First-principles data

* In2Al3P3Sb2 (No. 8): DFT-HSE06 (remark: doubtful: it includes the strain energy of another functional's geometry) energy of mixing ΔE_mix (reference states: In5P3Sb2 and Al5P3Sb2, both in space group Cm) 14.91 meV/atom